* rhombohedral Sc₄C₂S (R3̄m): DFT-r2SCAN bulk modulus B0 98 GPa
* cubic intermetallic CaIn₇ (Fm3̄m): DFT-r2SCAN bulk modulus B0 42 GPa